Calculated properties

the aqueous oxidation of the Ge-Sn bond of GeH3-SnH3 (a cluster model of GeSn) by peracetic acid, 3 further explicit waters, etchant at 1 mol/L, one-step oxidation / ωB97M-V/SMD//B3LYP-D4 (remark: this method missed its lab check) / E$_{elec}$(RC) rel. to isolated reactants: -27.9 kJ/mol / electronic energy of the exit-channel complex relative to the separated-reactant asymptote: -394.7 kJ/mol
the aqueous cleavage of the Hf-O bond of Hf(OH)3-OSi(OH)3 (a cluster model of a silicate of Hf) by HF2⁻, 3 further explicit waters, etchant at 1 mol/L, a path on which the metal first binds the new group / ωB97M-V/SMD//B3LYP-D4 (remark: this method missed its lab check; includes the metal's uptake of water; the metal may hold too few waters; forms with a further bridge, which can be much lower, were left out) / E$_{elec}$(RC) rel. to isolated reactants: -155.2 kJ/mol / E$_{el}$(TS1, Hf-F formation) − E$_{el}$(separated reactants): -130.0 kJ/mol / electronic energy of INT1 (scissile bond intact, new group other than water bound to the metal) relative to the isolated reactants: -190.2 kJ/mol / electronic energy at the second saddle point (forming Hf···F bond) with the separated reactants taken as zero: -143.4 kJ/mol / second-intermediate electronic energy (bond not yet cleaved, incoming non-water group coordinated to the metal, zero at infinitely separated reactants): -221.5 kJ/mol / ΔE$_{el}$ for separated reactants → TS3 (2 H transferred): -165.8 kJ/mol
reaction of Si(NH$_{2}$)$_{2}$F-NHSiH$_{3}$ (SiN cluster model) with liquid water to break the Si-N bond, 1 further explicit water, in pure water, associative path / ωB97M-V/SMD//B3LYP-D4 (remark: this method missed its lab check) / E$_{elec}$(RC) rel. to isolated reactants: -29.2 kJ/mol / electronic energy of the first transition state (Si–O bond formation with 2 hydrogen transfers) with respect to the isolated reactants: 25.3 kJ/mol / ΔE$_{el}$ (separated reactants → INT1 adduct): -88.4 kJ/mol / relative electronic energy of TS2 (H transfer, separated reactants as zero): -16.9 kJ/mol / electronic energy of the addition intermediate Int2 relative to the separated-reactant asymptote: -18.3 kJ/mol / electronic energy of the third saddle point (H transfer) relative to the separated-reactant limit: -18.0 kJ/mol
aqueous Ga(OH)F(H$_{2}$O)-OGa(OH)$_{2}$(H$_{2}$O) + HF reaction (Ga–O cleavage, Ga$_{2}$O$_{3}$ cluster model), 3 further explicit waters, etchant at 1 mol/L, a path on which the metal first binds the new group / ωB97M-V/SMD//B3LYP-D4 (remark: this method missed its lab check; includes the metal's uptake of water; the metal may hold too few waters; forms with a further bridge, which can be much lower, were left out) / E$_{elec}$(RC) rel. to isolated reactants: -66.2 kJ/mol / electronic energy of the first transition state (Ga–F bond formation with 2 hydrogen transfers) with respect to the isolated reactants: -54.6 kJ/mol / electronic energy ΔE of the intact-bond intermediate with a new non-aqua ligand on the metal, measured from the isolated reactants: -127.6 kJ/mol / electronic energy of the second saddle point (Ga-O breaking) relative to the separated-reactant asymptote: -82.2 kJ/mol / electronic energy of the exit-channel complex relative to the separated-reactant asymptote: -86.5 kJ/mol
aqueous Al(OH)F(H$_{2}$O)-OAl(OH)$_{2}$(H$_{2}$O) + OH⁻ reaction (Al–O cleavage, Al$_{2}$O$_{3}$ cluster model), 3 further explicit waters, etchant at 1 mol/L, hydrolysis / ωB97M-V/SMD//B3LYP-D4 (remark: this method missed its lab check; includes the metal's uptake of water; the metal may hold too few waters; forms with a further bridge, which can be much lower, were left out) / E$_{elec}$(RC) rel. to isolated reactants: -157.6 kJ/mol / E$_{el}$(TS) − ΣE_el(isolated reactants) for Al–O cleavage: -126.7 kJ/mol / electronic energy of the exit-channel complex relative to the separated-reactant asymptote: -139.8 kJ/mol
breaking of the boron–oxygen bond of B(OH)$_{2}$–OSi(OH)$_{3}$, a molecular model of borosilicate glass, by solvent water, 3 further explicit waters, in pure water, associative path / ωB97M-V/SMD//B3LYP-D4 (remark: this method missed its lab check) / E$_{elec}$(RC) rel. to isolated reactants: -47.9 kJ/mol / E$_{el}$(TS1, B-O formation) − E$_{el}$(separated reactants): -22.4 kJ/mol / ΔE$_{el}$ (separated reactants → INT1 adduct): -27.9 kJ/mol / relative electronic energy of TS2 (H transfer, separated reactants as zero): -7.2 kJ/mol / electronic energy of the addition intermediate Int2 relative to the separated-reactant asymptote: -9.8 kJ/mol / electronic energy of TS3 (B–O bond cleavage and H transfer) relative to separated reactants: 4.7 kJ/mol
the aqueous oxidation of the Si-Si bond of SiH2(SiH3)-SiH3 (a cluster model of silicon) by Cl2, 3 further explicit waters, etchant at 1 mol/L, one-step oxidation / ωB97M-V/SMD//B3LYP-D4 (remark: this method missed its lab check) / E$_{elec}$(RC) rel. to isolated reactants: -24.1 kJ/mol / electronic energy of the transition state relative to the separated reactants (Si-O forms, Si-Cl forms, Si-Si breaks, Cl-Cl breaks and 2 H transfers): 46.5 kJ/mol / electronic energy of the exit-channel complex relative to the separated-reactant asymptote: -424.7 kJ/mol
the aqueous cleavage of the Si-N bond of Si(NHSiH3)2(OH)-NHSiH3 (a cluster model of silicon nitride) by water (helped by NH4⁺), 3 further explicit waters, etchant at 1 mol/L, associative path / ωB97M-V/SMD//B3LYP-D4 (remark: this method missed its lab check) / E$_{elec}$(RC) rel. to isolated reactants: -46.1 kJ/mol / electronic energy of the first transition state (Si–O bond formation with hydrogen transfer) with respect to the isolated reactants: 24.1 kJ/mol / ΔE$_{el}$ (separated reactants → INT1 adduct): -43.6 kJ/mol / electronic energy of the addition intermediate Int2 relative to the separated-reactant asymptote: -44.6 kJ/mol / electronic energy of the second saddle point (Si-N breaking) relative to the separated-reactant asymptote: -40.0 kJ/mol / electronic energy of the exit-channel complex relative to the separated-reactant asymptote: -73.2 kJ/mol
aqueous cleavage of the Si-O bond of Si(OH)2-O in the ring Si(OH)2O(SiH2O)2 (a cluster model of strained SiO2) by water, 3 further explicit waters, in pure water, associative path / ωB97M-V/SMD//B3LYP-D4 (remark: this method missed its lab check) / E$_{elec}$(RC) rel. to isolated reactants: -41.0 kJ/mol / E$_{el}$(TS1, Si-O formation) − E$_{el}$(separated reactants): -8.5 kJ/mol / ΔE$_{el}$ (separated reactants → INT1 adduct): -10.9 kJ/mol / electronic energy of TS2 (2 H transfers) relative to the separated reactants: 26.3 kJ/mol / electronic energy of the addition intermediate Int2 relative to the separated-reactant asymptote: 21.2 kJ/mol / electronic energy of TS3 (Si–O bond cleavage and H transfer) relative to separated reactants: 29.8 kJ/mol
reaction of the F⁻ anion with Si(NH$_{2}$)$_{3}$–NHSi(CH$_{3}$)$_{3}$ (model compound for SiCN) that cleaves the Si–N linkage in water, 3 further explicit waters, etchant at 1 mol/L, associative path / ωB97M-V/SMD//B3LYP-D4 (remark: this method missed its lab check) / E$_{elec}$(RC) rel. to isolated reactants: -44.8 kJ/mol / E$_{el}$(TS1, Si-F formation) − E$_{el}$(separated reactants): -5.5 kJ/mol / ΔE$_{el}$ (separated reactants → INT1 adduct): -27.2 kJ/mol / relative electronic energy of TS2 (H transfer, separated reactants as zero): 1.5 kJ/mol / electronic energy of the addition intermediate Int2 relative to the separated-reactant asymptote: -10.5 kJ/mol / ΔE(TS3, Si–N cleavage) relative to isolated reactants: 6.2 kJ/mol
aqueous Si(OSiH$_{3}$)(OH)$_{2}$-OSiH$_{3}$ + HF$_{2}$⁻ reaction (Si–O cleavage, SiO$_{2}$ cluster model), 3 further explicit waters, etchant at 1 mol/L, associative path / ωB97M-V/SMD//B3LYP-D4 (remark: this method missed its lab check) / E$_{elec}$(RC) rel. to isolated reactants: -58.2 kJ/mol / electronic energy of the first transition state (Si–F bond formation with hydrogen transfer) with respect to the isolated reactants: -27.5 kJ/mol / ΔE$_{el}$ (separated reactants → INT1 adduct): -48.8 kJ/mol / electronic energy of the addition intermediate Int2 relative to the separated-reactant asymptote: -39.8 kJ/mol / ΔE(TS3, Si–O cleavage) relative to isolated reactants: -37.4 kJ/mol / electronic energy of the exit-channel complex relative to the separated-reactant asymptote: -61.8 kJ/mol
Si–Si bond breaking by F⁻ attack on SiH$_{2}$(SiH$_{3}$)-SiH$_{3}$ in water (cluster model for Si), no further explicit waters, etchant at 1 mol/L / ωB97M-V/SMD//B3LYP-D4 (remark: this method missed its lab check; with so few waters the separated reactants lie too high, so the etchant seems too reactive) / E$_{elec}$(RC) rel. to isolated reactants: -2.4 kJ/mol / electronic energy of the exit-channel complex relative to the separated-reactant asymptote: -7.2 kJ/mol
aqueous Si(NH$_{2}$)$_{3}$-NHSi(CH$_{3}$)$_{3}$ + HF reaction (Si–N cleavage, SiCN cluster model), 3 further explicit waters, etchant at 1 mol/L, associative path / ωB97M-V/SMD//B3LYP-D4 (remark: this method missed its lab check) / E$_{elec}$(RC) rel. to isolated reactants: -67.2 kJ/mol / E$_{el}$(TS1, Si-F formation) − E$_{el}$(separated reactants): -56.6 kJ/mol / ΔE$_{el}$ (separated reactants → INT1 adduct): -117.7 kJ/mol / relative electronic energy of TS2 (H transfer, separated reactants as zero): -78.2 kJ/mol / electronic energy of the addition intermediate Int2 relative to the separated-reactant asymptote: -80.6 kJ/mol / electronic energy of the third saddle point (H transfer) relative to the separated-reactant limit: -59.6 kJ/mol
breaking of the Si-N bond in a cluster model of SiCN, Si(NH$_{2}$)$_{3}$-N(CH$_{3}$)SiH$_{3}$, by HF with H$_{3}$O⁺ participation in the aqueous phase, 3 further explicit waters, etchant at 1 mol/L, its parts already together, associative path / ωB97M-V/SMD//B3LYP-D4 (remark: this method missed its lab check) / E$_{elec}$(RC) rel. to isolated reactants: -109.0 kJ/mol / E$_{el}$(TS1, Si-F formation) − E$_{el}$(separated reactants): -107.7 kJ/mol / ΔE$_{el}$ (separated reactants → INT1 adduct): -196.9 kJ/mol / electronic energy at the second saddle point (forming Si···O bond) with the separated reactants taken as zero: -167.1 kJ/mol / electronic energy of the addition intermediate Int2 relative to the separated-reactant asymptote: -179.6 kJ/mol / ΔE$_{el}$ for separated reactants → TS3 (2 H transferred): -165.4 kJ/mol
the aqueous oxidation of the Si-H bond of Si(GeH3)(SiH3)(OH)-H (a cluster model of SiGe) by H2O2, 3 further explicit waters, etchant at 1 mol/L, multistep oxidation / ωB97M-V/SMD//B3LYP-D4 (remark: this method missed its lab check) / E$_{elec}$(RC) rel. to isolated reactants: -37.0 kJ/mol / electronic energy of the first transition state (Si–O bond formation with hydrogen transfer) with respect to the isolated reactants: 20.6 kJ/mol / E$_{el}$(adduct intermediate) − E$_{el}$(separated reactants): 16.2 kJ/mol / electronic energy of the second transition state relative to the separated reactants (H-O forms, Si-H breaks, O-O breaks and H transfer): 67.8 kJ/mol / electronic energy of the exit-channel complex relative to the separated-reactant asymptote: -482.4 kJ/mol
the aqueous cleavage of the Ta-N bond of TaO(OH)2-NHTaO(OH)2 (a cluster model of the oxidised surface of a nitride of Ta) by HO2⁻ (keeping its O-O bond), 3 further explicit waters, etchant at 1 mol/L, a path on which the metal first binds the new group / ωB97M-V/SMD//B3LYP-D4 (remark: this method missed its lab check; includes the metal's uptake of water; the metal may hold too few waters; forms with a further bridge, which can be much lower, were left out) / E$_{elec}$(RC) rel. to isolated reactants: -249.4 kJ/mol / electronic energy of the first transition state (Ta–O bond formation with hydrogen transfer) with respect to the isolated reactants: -198.1 kJ/mol / electronic energy ΔE of the intact-bond intermediate with a new non-aqua ligand on the metal, measured from the isolated reactants: -260.2 kJ/mol / electronic energy of the second saddle point (Ta-N breaking) relative to the separated-reactant asymptote: -205.3 kJ/mol / electronic energy of the exit-channel complex relative to the separated-reactant asymptote: -268.8 kJ/mol
the aqueous cleavage of the Sn-O bond of Sn(OH)3-OIn(OH)2(H2O) (a cluster model of an oxide of In, Ga, Zn or Sn, such as IGZO or ITO) by water, 3 further explicit waters, in pure water, hydrolysis / ωB97M-V/SMD//B3LYP-D4 (remark: this method missed its lab check; includes the metal's uptake of water; the metal may hold too few waters; forms with a further bridge, which can be much lower, were left out) / E$_{elec}$(RC) rel. to isolated reactants: -162.1 kJ/mol / E$_{el}$(TS) − ΣE_el(isolated reactants) for Sn–O cleavage: -112.6 kJ/mol / electronic energy of the exit-channel complex relative to the separated-reactant asymptote: -121.6 kJ/mol
aqueous-phase hydrolysis of the Sn-O linkage by water in the Sn(OH)$_{3}$-OSn(OH)$_{3}$ cluster representing SnO$_{2}$, 4 further explicit waters, in pure water, hydrolysis / ωB97M-V/SMD//B3LYP-D4 (remark: this method missed its lab check; includes the metal's uptake of water; the metal may hold too few waters; forms with a further bridge, which can be much lower, were left out) / E$_{elec}$(RC) rel. to isolated reactants: -162.4 kJ/mol / E$_{el}$(TS) − ΣE_el(isolated reactants) for Sn–O cleavage: -119.7 kJ/mol / electronic energy of the exit-channel complex relative to the separated-reactant asymptote: -128.2 kJ/mol
the aqueous cleavage of the Si-N bond of Si(NHSiH3)2(OH)-NHSiH3 (a cluster model of silicon nitride) by water (helped by H3PO4), 3 further explicit waters, etchant at 1 mol/L, associative path / ωB97M-V/SMD//B3LYP-D4 (remark: this method missed its lab check) / E$_{elec}$(RC) rel. to isolated reactants: -38.7 kJ/mol / E$_{el}$(TS1, Si-O formation) − E$_{el}$(separated reactants): -34.6 kJ/mol / ΔE$_{el}$ (separated reactants → INT1 adduct): -69.8 kJ/mol / relative electronic energy of TS2 (H transfer, separated reactants as zero): -53.7 kJ/mol / electronic energy of the addition intermediate Int2 relative to the separated-reactant asymptote: -77.6 kJ/mol / third-transition-state electronic energy ΔE measured from the isolated reactants (Si–O bond making): -36.9 kJ/mol
aqueous cleavage of the Si-N bond of Si(NHSiH3)3-NH2 (a cluster model of silicon nitride) by H2O2 (keeping its O-O bond), 3 further explicit waters, etchant at 1 mol/L, associative path / ωB97M-V/SMD//B3LYP-D4 (remark: this method missed its lab check) / E$_{elec}$(RC) rel. to isolated reactants: -41.1 kJ/mol / E$_{el}$(TS1, Si-O formation) − E$_{el}$(separated reactants): -13.7 kJ/mol / E$_{el}$(adduct intermediate) − E$_{el}$(separated reactants): -61.5 kJ/mol / electronic energy of the second saddle point (Si-N breaking) relative to the separated-reactant asymptote: -43.6 kJ/mol / electronic energy of the exit-channel complex relative to the separated-reactant asymptote: -71.3 kJ/mol
Si–H bond scission by HCl(aq) in the Si(SiH$_{3}$)$_{3}$–H cluster model of Si, 3 further explicit waters, etchant at 1 mol/L, its parts already together, direct path with no adduct / ωB97M-V/SMD//B3LYP-D4 (remark: this method missed its lab check) / E$_{elec}$(RC) rel. to isolated reactants: -27.8 kJ/mol / electronic energy of the transition state relative to the separated reactants (Si-Cl forms, Si-H breaks and H transfer): 65.7 kJ/mol / electronic energy of the exit-channel complex relative to the separated-reactant asymptote: -39.5 kJ/mol
Si(CH$_{3}$)$_{3}$–CH$_{3}$ + OH⁻(aq) (Si–C cleavage, low-k SiCOH cluster model), 3 further explicit waters, etchant at 1 mol/L, direct path with no adduct / ωB97M-V/SMD//B3LYP-D4 (remark: this method missed its lab check) / E$_{elec}$(RC) rel. to isolated reactants: -22.2 kJ/mol / electronic energy of the transition state relative to the separated reactants (Si-O forms, Si-C breaks and 2 H transfers): 105.1 kJ/mol / electronic energy of the exit-channel complex relative to the separated-reactant asymptote: -130.2 kJ/mol
aqueous oxidation of the Ge-Ge bond of GeH3-GeH3 (a cluster model of germanium) by H2O2, 3 further explicit waters, etchant at 1 mol/L, one-step oxidation / ωB97M-V/SMD//B3LYP-D4 (remark: this method missed its lab check) / E$_{elec}$(RC) rel. to isolated reactants: -19.0 kJ/mol / electronic energy of the exit-channel complex relative to the separated-reactant asymptote: -383.0 kJ/mol
Ge–O bond cleavage in Ge(OH)$_{3}$-OH by F⁻ in aqueous solution, 3 further explicit waters, etchant at 1 mol/L, associative path / ωB97M-V/SMD//B3LYP-D4 (remark: this method missed its lab check) / E$_{elec}$(RC) rel. to isolated reactants: -62.1 kJ/mol / E$_{el}$(TS1, Ge-F formation) − E$_{el}$(separated reactants): -50.7 kJ/mol / ΔE$_{el}$ (separated reactants → INT1 adduct): -70.8 kJ/mol / electronic energy of TS2 (2 H transfers) relative to the separated reactants: -4.2 kJ/mol / electronic energy of the addition intermediate Int2 relative to the separated-reactant asymptote: -10.7 kJ/mol / electronic energy of TS3 (Ge–O bond cleavage and H transfer) relative to separated reactants: 3.7 kJ/mol
the aqueous cleavage of the Ge-N bond of Ge(OH)3-NHGe(OH)3 (a cluster model of the oxidised surface of a nitride of Ge) by acid hydrolysis with H3O⁺, 3 further explicit waters, etchant at 1 mol/L, associative path / ωB97M-V/SMD//B3LYP-D4 (remark: this method missed its lab check) / E$_{elec}$(RC) rel. to isolated reactants: -68.1 kJ/mol / E$_{el}$(TS1, Ge-O formation) − E$_{el}$(separated reactants): -56.8 kJ/mol / E$_{el}$(adduct intermediate) − E$_{el}$(separated reactants): -77.8 kJ/mol / electronic energy ΔE$_{el}$ of the second TS (H transfer with rupture of the Ge–N bond) referenced to the infinitely separated reactants: -42.8 kJ/mol / electronic energy of the exit-channel complex relative to the separated-reactant asymptote: -99.3 kJ/mol
ethylenediamine-assisted hydrolysis of the Si–N bond in the silicon nitride cluster model Si(NH$_{2}$)$_{3}$-NHSiH$_{3}$ in aqueous solution, 3 further explicit waters, etchant at 1 mol/L, associative path / ωB97M-V/SMD//B3LYP-D4 (remark: this method missed its lab check) / E$_{elec}$(RC) rel. to isolated reactants: -44.5 kJ/mol / E$_{el}$(TS1, Si-O formation) − E$_{el}$(separated reactants): -0.8 kJ/mol / ΔE$_{el}$ (separated reactants → INT1 adduct): -5.3 kJ/mol / relative electronic energy of TS2 (H transfer, separated reactants as zero): 2.0 kJ/mol / electronic energy of the addition intermediate Int2 relative to the separated-reactant asymptote: -24.2 kJ/mol / electronic energy of the third saddle point (H transfer) relative to the separated-reactant limit: -10.6 kJ/mol
aqueous oxidation of the Si-Si bond of Si(SiH3)(NH2)(OH)-SiH3 (a cluster model of silicon with nitrogen) by HO2⁻, 3 further explicit waters, etchant at 1 mol/L, multistep oxidation / ωB97M-V/SMD//B3LYP-D4 (remark: this method missed its lab check) / E$_{elec}$(RC) rel. to isolated reactants: -66.2 kJ/mol / E$_{el}$(TS1, Si-O formation) − E$_{el}$(separated reactants): -43.8 kJ/mol / E$_{el}$(adduct intermediate) − E$_{el}$(separated reactants): -71.0 kJ/mol / electronic energy of the second transition state relative to the separated reactants (Si-O forms, Si-Si breaks, O-O breaks and H transfer): -46.3 kJ/mol / electronic energy of the exit-channel complex relative to the separated-reactant asymptote: -608.7 kJ/mol
rupture by HF in an aqueous medium of the silicon-silicon bond in the SiH(GeH$_{3}$)$_{2}$-SiH$_{3}$ cluster used to model SiGe, 3 further explicit waters, etchant at 1 mol/L, direct path with no adduct / ωB97M-V/SMD//B3LYP-D4 (remark: this method missed its lab check) / E$_{elec}$(RC) rel. to isolated reactants: -23.1 kJ/mol / electronic energy of the transition state relative to the separated reactants (Si-F forms, Si-Si breaks and 3 H transfers): 78.9 kJ/mol / electronic energy of the exit-channel complex relative to the separated-reactant asymptote: -82.7 kJ/mol
the aqueous cleavage of the Si-O bond of Si(OSiH3)2(OCH3)-OSiH3 (a cluster model of SiO2) by water, 3 further explicit waters, in pure water, associative path / ωB97M-V/SMD//B3LYP-D4 (remark: this method missed its lab check) / E$_{elec}$(RC) rel. to isolated reactants: -29.9 kJ/mol / E$_{el}$(TS1, Si-O formation) − E$_{el}$(separated reactants): -2.7 kJ/mol / ΔE$_{el}$ (separated reactants → INT1 adduct): -6.8 kJ/mol / relative electronic energy of TS2 (H transfer, separated reactants as zero): 22.1 kJ/mol / electronic energy of the addition intermediate Int2 relative to the separated-reactant asymptote: 11.7 kJ/mol / electronic energy of the third saddle point (H transfer) relative to the separated-reactant limit: 14.0 kJ/mol
aqueous Al(OH)$_{2}$(H$_{2}$O)-OAl(OH)$_{2}$(H$_{2}$O) + H$_{2}$SO$_{4}$ reaction (Al–O cleavage, Al$_{2}$O$_{3}$ cluster model), 3 further explicit waters, etchant at 1 mol/L, its parts already together, a path on which the metal first binds the new group / ωB97M-V/SMD//B3LYP-D4 (remark: this method missed its lab check; includes the metal's uptake of water; the metal may hold too few waters; forms with a further bridge, which can be much lower, were left out) / E$_{elec}$(RC) rel. to isolated reactants: -111.0 kJ/mol / E$_{el}$(TS1, Al-O formation) − E$_{el}$(separated reactants): -122.3 kJ/mol / electronic energy ΔE of the intact-bond intermediate with a new non-aqua ligand on the metal, measured from the isolated reactants: -187.9 kJ/mol / electronic energy of TS2 (Al–O bond cleavage and 2 H transfers) relative to separated reactants: -119.0 kJ/mol / electronic energy of the exit-channel complex relative to the separated-reactant asymptote: -137.3 kJ/mol
the aqueous cleavage of the Ti-N bond of Ti(OH)3-NHTi(OH)3 (a cluster model of the oxidised surface of a nitride of Ti) by HF, 3 further explicit waters, etchant at 1 mol/L, a path on which the metal first binds the new group / ωB97M-V/SMD//B3LYP-D4 (remark: this method missed its lab check; includes the metal's uptake of water; the metal may hold too few waters; forms with a further bridge, which can be much lower, were left out) / E$_{elec}$(RC) rel. to isolated reactants: -112.4 kJ/mol / E$_{el}$(TS1, Ti-F formation) − E$_{el}$(separated reactants): -95.9 kJ/mol / electronic energy ΔE of the intact-bond intermediate with a new non-aqua ligand on the metal, measured from the isolated reactants: -124.2 kJ/mol / electronic energy of the second saddle point (Ti-N breaking) relative to the separated-reactant asymptote: -81.0 kJ/mol / electronic energy of the exit-channel complex relative to the separated-reactant asymptote: -176.1 kJ/mol
aqueous-phase reaction of F⁻ with Ge(GeH$_{3}$)$_{2}$(SiH$_{3}$)-H (SiGe cluster model) that breaks the Ge-H bond, 3 further explicit waters, etchant at 1 mol/L, direct path with no adduct / ωB97M-V/SMD//B3LYP-D4 (remark: this method missed its lab check) / E$_{elec}$(RC) rel. to isolated reactants: -25.2 kJ/mol / electronic energy of the transition state relative to the separated reactants (Ge-F forms, Ge-H breaks and H transfer): 122.7 kJ/mol / electronic energy of the exit-channel complex relative to the separated-reactant asymptote: 27.6 kJ/mol